First-principles data

Crystal; Case; Method; Remark; Initial-state O 1s binding energy relative to the average for oxygen in the defect-free film [eV]; Initial-state oxygen 1s core-electron binding energy minus that of the same atom without the defect [eV]
amorphous oxide with a metal composition of In:Ga:Zn = 2:3:1; "O atom (bonded to 2 In and 2 Zn; 3.97 Å from the defect) at an O vacancy (charge 0; the missing O was bonded to 2 In, 1 Ga and 1 Zn; nearest metals In at 1.9 Å, Ga at 2.2 Å, Zn at 2.4 Å, In at 2.8 Å and Ga at 3.5 Å)"; DFT (r2SCAN); "not checked against measurements; a learned potential made the glass; with the core hole its sign may differ"; -0.38; 0.03
amorphous oxide with a metal composition of In:Ga:Zn = 1:1:2; "O atom (bonded to 1 In, 1 Ga and 2 Zn; 2.54 Å from the defect) at interstitial H (charge -1; as a hydroxyl; nearest metals Zn at 2.4 Å, In at 2.6 Å, In at 2.7 Å, Ga at 2.9 Å and Zn at 2.9 Å)"; DFT (r2SCAN); "not checked against measurements; a learned potential made the glass; it may ionize in a larger cell; metals trap two of the electrons, and in HSE06 such forms are almost never as stable as charge +1; includes a lasting rearrangement of the glass; without the cell's charged background, about 0.2 eV higher per unit of positive charge; with the core hole its sign may differ"; 0.37; 0.13
amorphous oxide with a metal composition of In:Ga:Zn = 3:1:1; "O atom (bonded to 1 In, 1 Ga and 1 Zn; 2.81 Å from the defect) at an O vacancy holding one H (charge -1; as H on metal; the missing O was bonded to 2 In and 2 Zn; nearest metals Zn at 1.7 Å, In at 1.9 Å, Zn at 2.2 Å, In at 2.4 Å and Zn at 3.3 Å)"; DFT (r2SCAN); "not checked against measurements; a learned potential made the glass; it may ionize in a larger cell; metals trap two of the electrons, and in HSE06 such forms are almost never as stable as charge +1; without the cell's charged background, about 0.2 eV higher per unit of positive charge; with the core hole its sign may differ"; -0.04; -0.04
amorphous ternary oxide containing gallium and zinc in a mole ratio of 2 to 1; "O atom (bonded to 1 Ga and 2 Zn; 3.73 Å from the defect) at an O vacancy (charge 0; the missing O was bonded to 2 Ga and 1 Zn; nearest metals Ga at 1.6 Å, Zn at 1.8 Å, Ga at 2.3 Å, Ga at 2.5 Å and Zn at 3.4 Å)"; DFT (r2SCAN); "not checked against measurements; a learned potential made the glass; with the core hole its sign may differ"; -0.04; 0.03
amorphous ternary oxide containing indium and zinc in a mole ratio of 1 to 5; "O atom (bonded to 4 Zn; 3.26 Å from the defect) at an O vacancy (charge 0; the missing O was bonded to 2 In and 2 Zn; nearest metals In at 1.2 Å, Zn at 2.0 Å, In at 2.5 Å, Zn at 2.7 Å and Zn at 3.6 Å)"; DFT (r2SCAN); "not checked against measurements; a learned potential made the glass; with the core hole its sign may differ"; 0.24; -0.07
amorphous ternary oxide containing indium and gallium in a mole ratio of 1 to 5; "O atom (of a hydroxyl; neighbours Ga at 1.88 Å (which has 5 O), Ga at 1.88 Å (4 O); H at 0.971 Å; 0.97 Å from the defect) at interstitial H (charge +1; as a hydroxyl; nearest metals Ga at 2.4 Å, Ga at 2.5 Å, Ga at 2.7 Å, Ga at 2.7 Å and In at 3.5 Å)"; DFT (r2SCAN); "not checked against measurements; a learned potential made the glass; includes a lasting rearrangement of the glass; without the cell's charged background, about 0.2 eV higher per unit of positive charge; with the core hole its sign may differ"; 1.17; 0.99
amorphous Ga-Zn oxide (Ga:Zn = 5:1); "O atom (bonded to 2 Ga; 2.68 Å from the defect) at an O vacancy holding one H (charge +1; as H on metal; the missing O was bonded to 3 Ga; nearest metals Ga at 1.6 Å, Ga at 2.0 Å, Ga at 3.0 Å, Ga at 3.1 Å and Zn at 3.3 Å)"; DFT (r2SCAN); "not checked against measurements; a learned potential made the glass; includes a lasting rearrangement of the glass; without the cell's charged background, about 0.2 eV higher per unit of positive charge; with the core hole its sign may differ"; -0.72; -0.12
amorphous oxide with a metal composition of In:Ga:Zn = 10:1:1; "O atom (bonded to 3 In; 2.90 Å from the defect) at an O vacancy holding one H (charge -1; as H on metal; the missing O was bonded to 4 In; nearest metals In at 2.0 Å, In at 2.4 Å, Zn at 2.6 Å, In at 2.8 Å and In at 2.8 Å)"; DFT (r2SCAN); "not checked against measurements; a learned potential made the glass; it may ionize in a larger cell; metals trap two of the electrons, and in HSE06 such forms are almost never as stable as charge +1; includes a lasting rearrangement of the glass; without the cell's charged background, about 0.2 eV higher per unit of positive charge; with the core hole its sign may differ"; -0.14; 0.03
amorphous ternary oxide containing indium and gallium in a mole ratio of 1 to 2; "O atom (bonded to 1 In and 2 Ga; 2.88 Å from the defect) at interstitial H (charge +1; as a hydroxyl; nearest metals Ga at 2.3 Å, Ga at 2.7 Å, In at 2.7 Å, Ga at 2.8 Å and Ga at 2.9 Å)"; DFT (r2SCAN); "not checked against measurements; a learned potential made the glass; includes a lasting rearrangement of the glass; without the cell's charged background, about 0.2 eV higher per unit of positive charge; with the core hole its sign may differ"; 0.30; 0.10
amorphous In-Zn oxide (In:Zn = 1:2); "O atom (bonded to 1 In and 3 Zn; 2.92 Å from the defect) at an O vacancy (charge +2; the missing O was bonded to 1 In and 3 Zn; nearest metals Zn at 2.0 Å, Zn at 2.1 Å, Zn at 2.5 Å, In at 2.8 Å and In at 2.9 Å)"; DFT (r2SCAN); "not checked against measurements; a learned potential made the glass; includes a lasting rearrangement of the glass; without the cell's charged background, about 0.2 eV higher per unit of positive charge; with the core hole its sign may differ"; 0.26; 0.31
amorphous ternary oxide containing gallium and zinc in a mole ratio of 1 to 2; "O atom (bonded to 2 Ga and 1 Zn; 2.59 Å from the defect) at interstitial H (charge -1; as H on metal; nearest metals Zn at 1.6 Å, Zn at 1.7 Å, Zn at 2.9 Å, Zn at 3.1 Å and Ga at 3.2 Å)"; DFT (r2SCAN); "not checked against measurements; a learned potential made the glass; usually not the lowest form at this charge; without the cell's charged background, about 0.2 eV higher per unit of positive charge; with the core hole its sign may differ"; 0.24; -0.01
amorphous In-Ga-Zn oxide (In:Ga:Zn = 3:1:2); "O atom (bonded to 1 In, 1 Ga and 2 Zn; to 1 In, 1 Ga and 1 Zn without the defect; 3.52 Å from the defect) at an O vacancy (charge 0; the missing O was bonded to 4 In; nearest metals In at 2.0 Å, In at 2.1 Å, In at 2.2 Å, In at 2.6 Å and Ga at 3.5 Å)"; DFT (r2SCAN); "not checked against measurements; a learned potential made the glass; includes a lasting rearrangement of the glass; with the core hole its sign may differ"; 0.12; 0.41